DFT results

At the r²SCAN level, an In atom (with a share of the trapped electrons; neighbours O at 2.04, 2.18 and 2.31 Å; nearest metal In at 2.71 Å; 3.06 Å from the defect) at interstitial H (charge -1; as a hydroxyl; nearest metals Zn at 2.2 Å, In at 2.6 Å, Zn at 2.9 Å, In at 3.1 Å and In at 3.1 Å) in amorphous In-Zn oxide (In:Zn = 2:1) (remark: a learned potential made the glass; the structure isn't a minimum in HSE06; it may ionize in a larger cell; metals trap two of the electrons, and in HSE06 such forms are almost never as stable as charge +1; includes a lasting rearrangement of the glass) shows a number of s electrons gained within the atom's sphere on introducing the defect of 0.21. At the r2SCAN+rVV10 level, perovskite CaTiO3 with 3 Sn for Ti in 8 formula units (one quasi-random cell, stress-free, space group P1, pseudocubic axes a ≤ b ≤ c) (remark: not checked against measurements; includes local shifts around the defects) shows a site-averaged Ti polar displacement δ_a of 0.038 angstrom, a mean polar off-centring of titanium along the b axis of 0.022 angstrom and an average polar displacement of Ti along c of 0.033 angstrom. At the ωB97M-V//ωB97X-D3(BJ) level, the gas-phase dissociation W(O)Me2 → W(O)Me + CH3 (remark: not checked against measurements; a ground state's spin is unsure) shows a BDE(0 K) of 3.32 eV. At the r²SCAN level, LiTaO₃ in R3c (structure type LiNbO₃, compressive load ∥ [21̄1̄0], other σ_ij = 0) shows an interatomic distance of the most elongated Ta-O neighbor pair at 0% strain in compression of 2.068 angstrom, an interatomic distance of the most elongated Ta-O neighbor pair at 0.8% strain in compression of 2.075 angstrom, an interatomic distance of the most elongated Ta-O neighbor pair at 2% strain in compression of 2.090 angstrom, an interatomic distance of the most elongated Ta-O neighbor pair at 4% strain in compression of 2.115 angstrom, an interatomic distance of the most elongated Ta-O neighbor pair at 6% strain in compression of 2.143 angstrom and an interatomic distance of the most elongated Ta-O neighbor pair at 8% strain in compression of 2.175 angstrom.